DFT results

formula; system; theory; remark; Rh 3d5/2 core-level binding energy relative to EF (calibrated against one experimental peak) [eV]; Rh 3d5/2 core-level shift with respect to the substrate line [eV]; ΔBE_initial(Rh 3d5/2) vs. substrate peak [eV]; final-state contribution to the Rh 3d5/2 core-level shift relative to the substrate peak [eV]
adsorbate-free Rh (111) facet; "surface Rh atom (bonded to H and 9 Rh; level with the adsorbate-free surface's top heavy atom; one of 3 alike) beside reacted HI (split into I (on Rh) and H (on Rh)), coverage 1.01 per nm²"; r2SCAN ΔSCF on r2SCAN+rVV10 geometries; "its lab check passed, but had no case like this; other products may be lower"; 306.80; -0.42; -0.47; 0.05